With transition-state theory on r²SCAN+rVV10 (no better than guessing on published processes), we obtain for the initial uptake of Mo(CO)6 with no inhibitor on TiN(111), with a full layer of O in the places of the next N, and H on one O in three versus amorphous SiO2 with 4.1 OH per nm² (precursor at 10 Pa) (remark: this method missed its lab check on sticking probabilities; first steps on ideal surfaces, not a film's selectivity; one patch of a glass that a learned potential made; the slab has a lower form; this approach missed its lab check on selectivity; uptake on oxidised TiN may be too low) a log10 of the uptake rate on oxidised TiN over that on SiO2 (150 °C) of -4.4, a log10 of the uptake rate on oxidised TiN over that on SiO2 (250 °C) of -3.4 and a log10 of the uptake rate on oxidised TiN over that on SiO2 (350 °C) of -2.8.